Simulation summary

When a substrate-free HfO2 film with a thickness of 12 cation layers, cut parallel to the (101) plane of the polar Pca21 crystal (c-axis polarization, per 36 Å² cell: 1 extra OH⁻ on the positive side, 1 extra H⁺ on the negative side) is calculated with r²SCAN+rVV10 (remark: not checked against measurements; sensitive to the arrangement of H), the difference in vacuum energy level, positively poled face minus negatively poled face is 0.39 eV and the ionisation energy minus that of the adsorbate-free film (taken from the bulk valence band edge, mean of both sides) is -0.56 eV.
We ran r²SCAN on r²SCAN+rVV10 geometries on a substrate-free ZrO2 film with a thickness of 8 cation layers, cut parallel to the (011) plane of the polar Pca21 crystal (polar axis [001], coverage of 4 H2O per 38 Å² on each face, with 1 H⁺ per 38 Å² shifted from the positive face to the negative face) (remark: not checked against measurements; some molecules are loosely bound and turn easily; sensitive to the arrangement of H) and found that its difference in vacuum energy level, positively poled face minus negatively poled face is 0.94 eV.
We ran r²SCAN on r²SCAN+rVV10 geometries on a substrate-free Hf0.5Zr0.5O2 film with a thickness of 8 cation layers, cut parallel to the (011) plane of the polar Pca21 crystal (polar axis c, Hf and Zr in alternate planes, at +3% biaxial strain, with 1 × (OH⁻ added on the positive face and H⁺ added on the negative face) per 40 Å² cell) (remark: not checked against measurements; sensitive to the arrangement of H) and found that its difference in vacuum energy level, positively poled face minus negatively poled face is 1.78 eV.